Computed values

## Sc-doped m-Hf0.5Zr0.5O2 (P21/c), 6.25 cat% Sc, with 1.56% compensating O vacancies, 0% biaxial strain relative to the polar phase's (111) plane, lowest-energy orientation for this phase, one Hf15Zr15Sc2O63 SQS cell
PBEsol results
remark: not checked against measurements; the monoclinic phase is strongly distorted
energy relative to the polar Pca21 film: 34.3 meV per formula unit

## La-doped m-Hf0.5Zr0.5O2 (P21/c), 6.25 cat% La, with 1.56% compensating O vacancies, +2% biaxial strain relative to the polar phase's (001) plane, lowest-energy orientation for this phase, one Hf15Zr15La2O63 SQS cell
PBEsol results
remark: not checked against measurements
energy relative to the polar Pca21 film: -53.6 meV per formula unit

## non-ferroelectric orthorhombic Hf0.5Zr0.5O2 with Pbcn symmetry, 0% biaxial strain relative to the polar phase's (001) plane, lowest-energy orientation for this phase, one Hf16Zr16O64 SQS cell
LDA results
remark: not checked against measurements
energy relative to the polar Pca21 film: 155.1 meV per formula unit

## monoclinic (P21/c) ZrO2 with Sc on 6.25% of the cation sites and compensating vacancies on 1.56% of the O sites, clamped to the polar phase's (111) plane at -1% biaxial strain, in its own lowest orientation, one quasi-random Zr30Sc2O63 cell
HSE06 on r²SCAN+rVV10 geometries results
remark: not checked against measurements; the monoclinic phase is strongly distorted
energy relative to the polar Pca21 film: 1.1 meV per formula unit

## t-phase HfO2 (P42/nmc) with 3.12% Mg (cation-site basis) and 1.56% compensating O vacancies (O-site basis), -3% biaxial strain relative to the polar phase's (111) plane, lowest-energy orientation for this phase, one Hf31MgO63 SQS cell
LDA results
remark: the same calculation in r2SCAN+rVV10 missed its lab check; the tetragonal cell is distorted, and is tetragonal only on average
energy relative to the polar Pca21 film: -16.9 meV per formula unit

## polar orthorhombic (Pca21) HfO2 with Al on 6.25% of the cation sites and compensating vacancies on 1.56% of the O sites, -3% biaxial strain relative to the polar phase's (001) plane, lowest-energy orientation for this phase, one Hf30Al2O63 SQS cell
r2SCAN results
remark: not checked against measurements
energy relative to the polar Pca21 film: -54.9 meV per formula unit

## Mg-doped antipolar orthorhombic Pbca ZrO2 with 3.12% Mg on the cation sites and 1.56% charge-compensating O vacancies on the O sites, +3% biaxial strain relative to the polar phase's (001) plane, lowest-energy orientation for this phase, one Zr31MgO63 SQS cell
PBEsol results
remark: not checked against measurements
energy relative to the polar Pca21 film: -21.5 meV per formula unit

## antipolar orthorhombic (Pbca) ZrO2, clamped to the polar phase's (001) plane at -1% biaxial strain, in its own lowest orientation
r2SCAN results
remark: not checked against measurements
energy relative to the polar Pca21 film: -16.0 meV per formula unit